At the r2SCAN level, tetragonal Au3Ca2Sr in P4/mmm shows a Fermi-level density of states g(E_F) in the presence of SOC of 0.64 per eV per atom.

According to r2SCAN, CuAu2ZnGa in P21/m has a Fermi-level density of states g(E_F) in the presence of SOC of 0.23 per eV per atom.